DFT results

According to r²SCAN+rVV10, Tl2ScPuSe4 [P2/m, monoclinic] has an atomic volume of 27.8 A^3/atom.
According to r²SCAN+rVV10, CsPaSe3 [Pm-3m] has a convex hull distance ΔE_hull of 0.0 meV/atom, an E_coh of 4.79 eV per atom, a density of 6.01 g/cm3 and a SOC-corrected formation energy of -1.650 eV per atom.